Computed values

Crystal & Case & Functional & Remark & Stress-free strain along c [%] & Lattice strain perpendicular to the c axis upon cell relaxation [%] & Dopant lattice expansion coefficient β = (Δa/a)/N [Å3] & Theoretical energy gap change attributable purely to doping-induced lattice strain [eV] \\
\hline
cadmium-doped Si3Ge (P-4m2) containing 7.5×10²⁰ cm⁻³ of substitutional Cd_Si (2.08% of that sublattice) & chemically ordered alloy, neutral supercell dopants, site coordinated by 2 Si + 2 Ge, host r2SCAN lattice constants, mm2 site symmetry & r²SCAN & not checked against measurements; another form is close in energy, and other methods may prefer it & 0.484 & 0.131 & 3.30 & -0.001 \\
4H-SiC (P63mc) doped with 7.6×10²⁰ cm⁻³ Se (1.56% of the Si sublattice) & periodic array of neutral dopants, site beside 4 C (quasi-cubic), at the undoped r2SCAN lattice, site symmetry 3m & r²SCAN & not checked against measurements; another form is close in energy, and other methods may prefer it & 0.109 & 0.297 & 3.10 & 0.010 \\
4H-SiC:Ti (P63mc, [Ti] = 3.0×10²¹ cm⁻³, 6.25% of C sites) & periodic array of neutral dopants, site beside 4 Si (quasi-cubic), at the undoped r2SCAN lattice, site symmetry m & r²SCAN & not checked against measurements; the structure may be peculiar to so small a cell & 2.451 & 0.830 & 4.53 & -0.080 \\